DFT results

DD-r²SCAN predicts that a S-for-N substitution next to a Sn-for-Ga substitution (SN–SnGa) in gallium(III) nitride (net spin 0 μB at charge +2 and 1 μB at charge +1, in a metastable form at charge +2) (remark: the pair isn't bound at some charges; such values missed their lab check) has an E_opt (vertical), electron photoionization to the conduction band from charge +1 of 1.43 eV and a vertical optical emission energy, defect to valence band, charge +1 before capture of 2.26 eV.